Computed values

Compound; Space group; System; Method; Strain energy per atom [meV atom⁻¹]; Average in-plane stress (tensile positive) [GPa]
AlInPAs; Pmm2; +0.75% equibiaxial strain in (001); MACE-MPA-0 (machine-learned potential); 0.696; 0.600